Calculated properties

Compound	Symmetry	System	Theory	Remark	Result	expt.
W3MoSe8	P-6m2	-	r2SCAN+rVV10	-	mean electron mass 0.55 m_e	-
cubic manganese(II) telluride	Fm$\bar{3}$m	collinear AFM, moments changing sign from one (111) plane to the next	PW91	doubtful: it includes the strain energy of another functional's geometry	energy relative to the ferromagnetic start -106.3 meV per Mn atom	-
Pb2SnTiO6	Fm-3m	-1.5% biaxial strain in the (001) plane	r2SCAN+SOC	-	volume 12.6 Å³/atom	-
NbMoO4	Pmn21	-	PBEsol	-	density of states within about 0.4 eV of the Fermi level 0.433 states/eV per atom	-
monoclinic ZrTi$_{3}$O$_{8}$	P2	+0.8% uniaxial deformation along [001]	GFN1-xTB (tight binding)	-	volume 9.8 Å³/atom	-
rhombohedral Sr$_{4}$HgCdGe$_{2}$	R$\bar{3}$m	P = 1 GPa	PET-MAD-S 1.6 (machine-learned potential)	-	volume 29.3 Å³/atom	-
GeBi$_{2}$Te$_{4}$	-	2D sheet	LDA	doubtful	ionization energy 5.35 eV	-
face-centered cubic gold	-	-	PBE	-	bulk modulus 146 GPa	bulk modulus = 167 GPa (fcc, commercial purity)